DFT results

Within r2SCAN meta-GGA, N substituting for S in Na2CdSTe (P3m1) (25% N) is found to have a lattice parameter along the a axis of 4.536 Å, a c-axis lattice parameter of 7.183 Å, an average distance from the impurity site to the 7 nearest atoms of 2.737 Å and a lattice volume change on a per-atom basis of -2.499 %. Within r2SCAN meta-GGA, vanadium on the Mn site in AlB2-type manganese diboride (1-in-8 replacement) is found to have a lattice parameter along the a axis of 3.008 Å, a c-axis lattice parameter of 3.025 Å, an average distance from the impurity site to the 12 nearest atoms of 2.300 Å and a lattice volume change on a per-atom basis of -0.001 %. Within r2SCAN+D3(BJ), monoclinic Mo4S4SeTe3 (Cm) is found to have a lattice parameter along the a axis of 27.17 Å, a length of lattice vector b of 3.316 Å and a c-axis lattice parameter of 5.707 Å. tetragonal La4YCu5 (P4/mmm) was studied in r2SCAN meta-GGA, where its lattice parameter along the a axis equals 3.586 Å and its c-axis lattice parameter equals 18.26 Å. Within r2SCAN meta-GGA, Al substituting for Pb in Zr5Pb3Sb (P63/mcm) (1 in 12) is found to have a lattice parameter along the a axis of 8.883 Å, a c-axis lattice parameter of 6.045 Å, an average distance from the impurity site to the 9 nearest atoms of 3.036 Å and a lattice volume change on a per-atom basis of -0.684 %. Within r2SCAN meta-GGA, monoclinic Ag3In5Sn (Cm) is found to have a lattice parameter along the a axis of 16.41 Å, a length of lattice vector b of 3.200 Å and a c-axis lattice parameter of 9.352 Å. monoclinic Fe2Zr3Si4 (C2/m) was studied in r2SCAN meta-GGA, where its lattice parameter along the a axis equals 9.873 Å, its length of lattice vector b equals 3.913 Å and its c-axis lattice parameter equals 7.532 Å. Si on the Mo site (Si_{Mo}) (4-fold site) in beta′-molybdic anhydride (P2_1/c) (1-in-8 replacement) was studied in r2SCAN meta-GGA, where its lattice parameter along the a axis equals 7.208 Å, its length of lattice vector b equals 7.433 Å, its c-axis lattice parameter equals 10.51 Å, its average distance from the impurity site to the 4 nearest atoms equals 1.751 Å and its lattice volume change on a per-atom basis equals -3.667 %. Within DFT (PBEsol), rhombohedral HfCoPtIn (R3m) is found to have a lattice parameter along the a axis of 4.514 Å and a c-axis lattice parameter of 11.06 Å. Within r2SCAN meta-GGA, B on the Ga site (B_{Ga}) (site 4 of 6) in monoclinic Ga6N3P2As (Pm) (1-in-12 replacement) is found to have a lattice parameter along the a axis of 6.031 Å, a length of lattice vector b of 3.511 Å, a c-axis lattice parameter of 8.535 Å, an average distance from the dopant site to its nearest neighbor of 1.610 Å and a lattice volume change on a per-atom basis of -3.765 %. Within r2SCAN meta-GGA, Ge on the As site (Ge_{As}) in orthorhombic InGa3As2Sb2 (Cmm2) (12.5% Ge doping) is found to have a lattice parameter along the a axis of 8.468 Å, a length of lattice vector b of 8.522 Å, a c-axis lattice parameter of 6.022 Å, an average distance from the impurity site to the 4 nearest atoms of 2.502 Å and a lattice volume change on a per-atom basis of -0.137 %. Within r2SCAN meta-GGA, SrMgCu2Si2 (P-3m1) is found to have a lattice parameter along the a axis of 4.163 Å and a c-axis lattice parameter of 7.292 Å.